- Ru4Cu [I4/m], +3.6% shear strain between [100] and [001]: PBEsol computed energy gap 0.0 eV